DFT results

According to DFT-HSE06, a Ti dopant on a Ga site (Ti_Ga) in ZB GaAs (charge -1, spin 1, about Td symmetry, nucleus: As with 4 Ga at 2.44 to 2.45 Å, 6.21 Å from the atom with the most spin, mean of 12 alike) (remark: the isotropic part lacks core polarization; in a test radical the isotropic part was over 25% off the all-electron value) has a ⁷⁵As hyperfine principal component A_1 (ordered by increasing magnitude) of 1.65 MHz, an arsenic-75 hyperfine tensor eigenvalue with the middle absolute value of 1.70 MHz and a largest-magnitude principal value of the ⁷⁵As hyperfine tensor of 2.32 MHz.